{"formula": "W4Nb3Mo", "sg": "No. 8", "case": "ε_biax = +0.75% in the (001) plane", "xc": "r2SCAN+D3(BJ)", "near-Fermi-level density of states (DOS, window half-width ≈ 0.2 eV) [states/eV per atom]": 0.462, "strain energy [meV per atom]": 2.313, "mean biaxial stress (tension positive) [GPa]": 3.033}
{"formula": "NaLi2LaP2", "sg": "No. 164", "xc": "r2SCAN meta-GGA", "formation enthalpy [eV atom⁻¹]": -1.1}
{"formula": "MoAu6Al", "sg": "No. 123", "xc": "PET-OMat-S (machine-learned potential)", "remark": "not the ground state", "C44 [GPa]": 10.71, "Poisson's ratio νH in the Hill approximation": 0.462, "vL (polycrystal) [km s⁻¹]": 2.998, "polycrystalline transverse sound velocity [km s⁻¹]": 0.795, "θD from the mean sound velocity [K]": 104.0}
{"formula": "LaPd2Ga", "sg": "No. 166", "xc": "LDA+SOC", "theoretical electronic band gap [eV]": 0.0}
{"formula": "Cu2CdSiSe4", "sg": "Pmn21", "xc": "r2SCAN meta-GGA", "lowest q = 0 optical phonon frequency ν_opt (minus sign if imaginary) [cm-1]": 40.82}
{"formula": "GaSbO4", "sg": "F-43m", "xc": "AM05", "direction-averaged optical dielectric constant": 2.518, "n_avg (long-wavelength limit, mean over directions)": 1.587, "signed birefringence (nε − nω)": 0.000}
{"formula": "LaZrCo2Sn2", "sg": "No. 164", "case": "lattice fixed to that of LaZrCo2Ge2", "xc": "r2SCAN meta-GGA", "remark": "without LO-TO splitting", "highest Γ-point phonon frequency [cm-1]": 258}
{"formula": "Lu2PbI2", "sg": "No. 166", "case": "ε_biax = -0.75% in the (0001) plane", "xc": "BEEF-vdW", "remark": "doubtful: the gap is so narrow that the bands may be crossed or inverted", "theoretical minimum vertical band gap [eV]": 0.695}
{"formula": "Tl2TeS4", "sg": "No. 87", "xc": "DFT (PBEsol)", "remark": "doubtful", "reciprocal of the direction-averaged inverse hole effective mass [m_0]": 0.741}
{"formula": "Sc3In3AlGaN8", "sg": "P2/m", "xc": "HISS", "theoretical electronic band gap [eV]": 3.2}
{"formula": "BaBi2B2O7", "sg": "R32", "xc": "SevenNet-l3i5+D3(BJ) (machine-learned potential)", "formation enthalpy [eV atom⁻¹]": -2.1}
{"formula": "LuScV2O8", "sg": "No. 82", "xc": "HSE06 hybrid DFT", "remark": "doubtful", "conduction-band effective mass [m_0]": 2.05}